Calculated properties

Q: What does HSE06 give for Rh2CuAl3 [P4/mmm]?
A: The calculated VBM–CBM gap is 0.00 eV.

Task: estimate the r2SCAN result for Sr$_2$VN$_3$ [C2/c, #15].
Answer: calculated VBM–CBM gap 1.89 eV